DFT results

scalar-relativistic r²SCAN predicts that a pair of neutral O and Ne atoms in vacuum (lowest-energy state found, separate α and β spatial orbitals) has an expectation value of the total spin-squared operator S² at r = 0.7 Å of 0.00, an expectation value of the total spin-squared operator S² at r = 0.8 Å of 0.00, an expectation value of the total spin-squared operator S² at r = 0.9 Å of 0.00, an expectation value of the total spin-squared operator S² at r = 1 Å of 0.00, an expectation value of the total spin-squared operator S² at r = 1.1 Å of 0.00 and an expectation value of the total spin-squared operator S² at r = 1.2 Å of 0.00.